Computed values

According to HSE06 hybrid DFT, V_O in a-Ga-Zn-O (Ga:Zn = 1:2) (model 5 (156 atoms/cell), Fermi level at E_C, reservoir ½O2) (remark: a learned potential made the glass; not checked against measurements) has a combined formation (lowest) and long-range migration energy, E_f + E_b, in the +2 charge state of 4.86 eV.
According to HSE06 (relaxed in HSE06), H_i in amorphous InGaZnO4 generated with a cooling rate of 270 K/ps (model 7 (168 atoms/cell), Fermi level at E_C, reservoir ½H2) (remark: a learned potential made the glass; the activation energy is too high, to judge by measurements) has a combined formation (lowest) and long-range migration energy, E_f + E_b, in the +1 charge state of 0.35 eV.
At the r2SCAN meta-GGA level, O vacancy in amorphous In–Ga–Zn–O with a cation ratio In:Ga:Zn of 5:1:3 (model 2 (168 atoms/cell), Fermi level at E_C, reservoir ½O2) (remark: a learned potential made the glass; not checked against measurements; corrected for the glass's own relaxation) shows a combined formation (lowest) and long-range migration energy, E_f + E_b, in the +2 charge state of 2.52 eV.
According to HSE06 hybrid DFT, interstitial hydrogen in amorphous gallium zinc oxide (Ga:Zn = 1:1) (mean over samples, E_F = E_CBM, vs. ½H2) (remark: a learned potential made the glass; the activation energy is too high, to judge by measurements) has a combined formation (lowest) and long-range migration energy, E_f + E_b, in the +1 charge state of 0.88 eV.
According to HSE06 (relaxed in HSE06), O vacancy in amorphous In–Ga–Zn–O with a cation ratio In:Ga:Zn of 1:2:1 (model 4 (171 atoms/cell), Fermi level at E_C, reservoir ½O2) (remark: a learned potential made the glass; not checked against measurements; corrected for the glass's own relaxation) has a combined formation (lowest) and long-range migration energy, E_f + E_b, in the +2 charge state of 3.97 eV.
At the HISS level, H_i defect in amorphous In-Ga-Zn oxide, cation ratio In:Ga:Zn = 4:1:1 (model 7 (174 atoms/cell), Fermi level at E_C, reservoir ½H2) (remark: a learned potential made the glass; the activation energy is too high, to judge by measurements; corrected for the glass's own relaxation) shows a combined formation (lowest) and long-range migration energy, E_f + E_b, in the +1 charge state of 0.30 eV.
At the HSE06 hybrid DFT level, interstitial H in amorphous In-Ga-Zn oxide (In:Ga:Zn = 3:2:1) (174-atom sample no. 3, Fermi level at the conduction band minimum, against ½H2) (remark: a learned potential made the glass; the activation energy is too high, to judge by measurements) shows a combined formation (lowest) and long-range migration energy, E_f + E_b, in the +1 charge state of 0.22 eV.
At the HSE06 (relaxed in HSE06) level, H_i defect in amorphous In-Ga-Zn oxide, cation ratio In:Ga:Zn = 3:1:2 (model 7 (168 atoms/cell), Fermi level at E_C, reservoir ½H2) (remark: a learned potential made the glass; the activation energy is too high, to judge by measurements) shows a combined formation (lowest) and long-range migration energy, E_f + E_b, in the +1 charge state of 0.21 eV.
At the HSE06 (relaxed in HSE06) level, an O vacancy in amorphous In-Ga oxide (In:Ga = 3:1) (180-atom sample no. 1, Fermi level at the conduction band minimum, against ½O2) (remark: a learned potential made the glass; not checked against measurements) shows a combined formation (lowest) and long-range migration energy, E_f + E_b, in the +2 charge state of 2.77 eV.
At the HSE06 hybrid DFT level, O vacancy in amorphous In–Ga–Zn–O with a cation ratio In:Ga:Zn of 3:1:1 (model 4 (168 atoms/cell), Fermi level at E_C, reservoir ½O2) (remark: a learned potential made the glass; not checked against measurements; the highest saddle's energy is only estimated) shows a combined formation (lowest) and long-range migration energy, E_f + E_b, in the +2 charge state of 3.02 eV.
At the HISS level, an O vacancy in amorphous Ga-Zn oxide (Ga:Zn = 1:5) (150-atom sample no. 7, Fermi level at the conduction band minimum, against ½O2) (remark: a learned potential made the glass; not checked against measurements; corrected for the glass's own relaxation) shows a combined formation (lowest) and long-range migration energy, E_f + E_b, in the +2 charge state of 4.94 eV.
At the DD-PBE0 level, V_O in a-Ga-Zn-O (Ga:Zn = 5:1) (mean over samples, E_F = E_CBM, vs. ½O2) (remark: a learned potential made the glass; not checked against measurements) shows a combined formation (lowest) and long-range migration energy, E_f + E_b, in the +2 charge state of 6.28 eV.
At the DD-PBE0 level, an O vacancy in amorphous In-Ga-Zn oxide (In:Ga:Zn = 1:3:6) (mean over samples, Fermi level at the conduction band minimum, against ½O2) (remark: a learned potential made the glass; not checked against measurements) shows a combined formation (lowest) and long-range migration energy, E_f + E_b, in the +2 charge state of 5.14 eV.
At the DD-PBE0 level, H_i defect in amorphous In-Ga-Zn oxide, cation ratio In:Ga:Zn = 2:2:1 (model 8 (168 atoms/cell), Fermi level at E_C, reservoir ½H2) (remark: a learned potential made the glass; the activation energy is too high, to judge by measurements) shows a combined formation (lowest) and long-range migration energy, E_f + E_b, in the +1 charge state of 0.80 eV.
At the HSE06 hybrid DFT level, H_i defect in amorphous In-Ga-Zn oxide, cation ratio In:Ga:Zn = 5:1:6 (model 4 (162 atoms/cell), Fermi level at E_C, reservoir ½H2) (remark: a learned potential made the glass; the activation energy is too high, to judge by measurements) shows a combined formation (lowest) and long-range migration energy, E_f + E_b, in the +1 charge state of 0.07 eV.
According to HSE06 (relaxed in HSE06), H_i defect in amorphous In-Ga-Zn oxide, cation ratio In:Ga:Zn = 4:2:3 (mean over samples, E_F = E_CBM, vs. ½H2) (remark: a learned potential made the glass; the activation energy is too high, to judge by measurements) has a combined formation (lowest) and long-range migration energy, E_f + E_b, in the +1 charge state of 0.21 eV.
According to HSE06 hybrid DFT, O vacancy in amorphous In–Ga–Zn–O with a cation ratio In:Ga:Zn of 2:1:3 (model 7 (162 atoms/cell), Fermi level at E_C, reservoir ½O2) (remark: a learned potential made the glass; not checked against measurements) has a combined formation (lowest) and long-range migration energy, E_f + E_b, in the +2 charge state of 3.64 eV.
At the HSE06 (relaxed in HSE06) level, V_O in a-In-Zn-O (In:Zn = 1:1) (mean over samples, E_F = E_CBM, vs. ½O2) (remark: a learned potential made the glass; not checked against measurements) shows a combined formation (lowest) and long-range migration energy, E_f + E_b, in the +2 charge state of 2.83 eV.
At the DD-PBE0 level, V_O in a-In-Ga-O (In:Ga = 1:5) (model 2 (180 atoms/cell), Fermi level at E_C, reservoir ½O2) (remark: a learned potential made the glass; not checked against measurements) shows a combined formation (lowest) and long-range migration energy, E_f + E_b, in the +2 charge state of 5.45 eV.
According to r2SCAN meta-GGA, H_i defect in amorphous In-Ga-Zn oxide, cation ratio In:Ga:Zn = 1:4:1 (model 5 (174 atoms/cell), Fermi level at E_C, reservoir ½H2) (remark: a learned potential made the glass; the activation energy is too high, to judge by measurements) has a combined formation (lowest) and long-range migration energy, E_f + E_b, in the +1 charge state of 0.43 eV.
According to HSE06 (relaxed in HSE06), interstitial H in amorphous In-Ga oxide (In:Ga = 1:1) (mean over samples, Fermi level at the conduction band minimum, against ½H2) (remark: a learned potential made the glass; the activation energy is too high, to judge by measurements) has a combined formation (lowest) and long-range migration energy, E_f + E_b, in the +1 charge state of 0.40 eV.
At the HISS level, an O vacancy in amorphous In-Ga-Zn oxide (In:Ga:Zn = 10:1:1) (mean over samples, Fermi level at the conduction band minimum, against ½O2) (remark: a learned potential made the glass; not checked against measurements) shows a combined formation (lowest) and long-range migration energy, E_f + E_b, in the +2 charge state of 3.42 eV.
According to HSE06 hybrid DFT, O vacancy in amorphous In–Ga–Zn–O with a cation ratio In:Ga:Zn of 1:3:2 (model 1 (168 atoms/cell), Fermi level at E_C, reservoir ½O2) (remark: a learned potential made the glass; not checked against measurements; corrected for the glass's own relaxation) has a combined formation (lowest) and long-range migration energy, E_f + E_b, in the +2 charge state of 4.31 eV.
At the HSE06 (relaxed in HSE06) level, V_O in a-In-Zn-O (In:Zn = 5:1) (model 4 (174 atoms/cell), Fermi level at E_C, reservoir ½O2) (remark: a learned potential made the glass; not checked against measurements; corrected for the glass's own relaxation) shows a combined formation (lowest) and long-range migration energy, E_f + E_b, in the +2 charge state of 2.32 eV.
At the DD-PBE0 level, H_i defect in amorphous In-Sn-Zn oxide, cation ratio In:Sn:Zn = 3:1:2 (model 4 (145 atoms/cell), Fermi level at E_C, reservoir ½H2) (remark: a learned potential made the glass; the activation energy is too high, to judge by measurements) shows a combined formation (lowest) and long-range migration energy, E_f + E_b, in the +1 charge state of 0.23 eV.
At the HSE06 (relaxed in HSE06) level, interstitial H in amorphous In-Ga oxide (In:Ga = 1:2) (180-atom sample no. 2, Fermi level at the conduction band minimum, against ½H2) (remark: a learned potential made the glass; the activation energy is too high, to judge by measurements) shows a combined formation (lowest) and long-range migration energy, E_f + E_b, in the +1 charge state of 0.61 eV.
According to DD-PBE0, O vacancy in amorphous In–Ga–Zn–O with a cation ratio In:Ga:Zn of 2:1:1 (mean over samples, E_F = E_CBM, vs. ½O2) (remark: a learned potential made the glass; not checked against measurements) has a combined formation (lowest) and long-range migration energy, E_f + E_b, in the +2 charge state of 3.87 eV.
At the HISS level, H_i defect in amorphous In-Ga-Sn oxide, cation ratio In:Ga:Sn = 4:1:1 (model 1 (155 atoms/cell), Fermi level at E_C, reservoir ½H2) (remark: a learned potential made the glass; the activation energy is too high, to judge by measurements) shows a combined formation (lowest) and long-range migration energy, E_f + E_b, in the +1 charge state of 0.33 eV.
At the DD-PBE0 level, interstitial H in amorphous In-Ga-Zn oxide (In:Ga:Zn = 1:1:2) (162-atom sample no. 5, Fermi level at the conduction band minimum, against ½H2) (remark: a learned potential made the glass; the activation energy is too high, to judge by measurements) shows a combined formation (lowest) and long-range migration energy, E_f + E_b, in the +1 charge state of 0.70 eV.
At the HSE06 (relaxed in HSE06) level, interstitial H in amorphous In-Zn oxide (In:Zn = 2:1) (168-atom sample no. 6, Fermi level at the conduction band minimum, against ½H2) (remark: a learned potential made the glass; the activation energy is too high, to judge by measurements; the highest saddle's energy is only estimated) shows a combined formation (lowest) and long-range migration energy, E_f + E_b, in the +1 charge state of -0.16 eV.
According to r2SCAN meta-GGA, hydrogen interstitial (H_i) in amorphous Ga2O3 (model 7 (180 atoms/cell), Fermi level at E_C, reservoir ½H2) (remark: a learned potential made the glass; the activation energy is too high, to judge by measurements) has a combined formation (lowest) and long-range migration energy, E_f + E_b, in the +1 charge state of 0.78 eV.